Compound & Symmetry & Case & Theory & Remark & Result \\
\hline
the aqueous cleavage of the Si-As bond of SiH2(OH)-AsH2 (a cluster model of arsenic-doped silicon) by acid hydrolysis with H3O⁺ & - & 3 further explicit waters, etchant at 1 mol/L, associative path & PBE0-D3(BJ)/SMD//B3LYP-D4 & this method missed its lab check; probably too high, as the hydronium must stay beside the bond & Gibbs energy barrier at 25 °C (largest rise from the reactants or any minimum reached first) 73.9 kJ/mol; log10 of the Eyring rate per bond in s⁻¹ (25 °C, 1 mol/L of etchant) -0.2 \\
Si3H8* → SiH3SiH2SiH2* + H* on Ni/Si-terminated NiSi(111) with 8.6 preadsorbed CO per nm² & - & simulation cell of 1.16 nm² in the surface plane & rev-vdW-DF2 & not checked against measurements; the surface itself rearranges; the layer rearranges into a higher form than its reference, and a lower one may exist & reaction energy (each species adsorbed separately) -0.52 eV \\
rutile SnO2 & P42/mnm & As on O's site & DD-RSH-CAM & the carriers may be the host's own; a charge may not be stable; this method missed its lab check & highest stable charge 7 e \\
C in place of Si at the Pnma NiSi(010)–2L graphene coincidence interface & - & energetically most stable site, solute density 1 per 1.13 nm², commensurate at 4:21 surface cells, rotated through 12.6°, graphene lattice strained by 2.4% and 1% & r²SCAN+rVV10 & an idealized interface, with no sites tried inside the graphene; a lower, rearranged form isn't counted & shortest C-Si distance from the solute 1.85 Å; shortest C-Ni distance from the solute 1.92 Å; Bader charge of the C solute -1.85 e; Voronoi volume of the C solute 12.8 Å³ \\
gaseous ScH(NMe2)2 & - & name: bis(dimethylamido)hydridoscandium & G0W0@ωB97X-D3(BJ)//ωB97X-D3(BJ) & not checked against measurements & binding energy of occupied level 1 (counted from the highest, with levels of like energy grouped) 8.2 eV; binding energy of occupied level 2 (counted from the highest, with levels of like energy grouped) 8.4 eV; binding energy of occupied level 3 (counted from the highest, with levels of like energy grouped) 9.2 eV; binding energy of occupied level 4 (counted from the highest, with levels of like energy grouped) 10.9 eV; binding energy of occupied level 5 (counted from the highest, with levels of like energy grouped) 12.8 eV; binding energy of occupied level 6 (counted from the highest, with levels of like energy grouped) 13.1 eV \\
gas-phase dissociative electron attachment e⁻ + MgPhCl → MgCl + Ph⁻ & - & - & CCSD(T)//ωB97X-D3(BJ) & not checked against measurements & thermochemical threshold energy at 0 K 2.05 eV \\
interstitial O near the interface of amorphous Hf0.5Zr0.5O2 on amorphous SiO2 & - & 1.2 Å into the amorphous Hf0.5Zr0.5O2 from interface 1, bonded to 3 Zr at charge +1, bonded to 3 Zr at charge -2 & HSE06 & one site in one model; includes a wider rearrangement of the stack; the defect moves or rebonds away from this site; not converged with the cell's size; this method missed its lab check & effective correlation energy U (charge 0) 1.75 eV; effective correlation energy U (charge -1) -0.56 eV \\
the transition state of the gas-phase protolysis Ta(CH3O)3(OH)2 + H2O → Ta(CH3O)2(OH)3 + CH3OH & - & singlet path & ωB97X-D3(BJ) & - & Ta-O distance (breaking bond) 2.18 Å; Ta-O Mayer bond order (breaking bond) 0.54; H-O distance (breaking bond) 1.22 Å; H-O Mayer bond order (breaking bond) 0.49; Ta-O distance (forming bond) 2.20 Å; Ta-O Mayer bond order (forming bond) 0.57 \\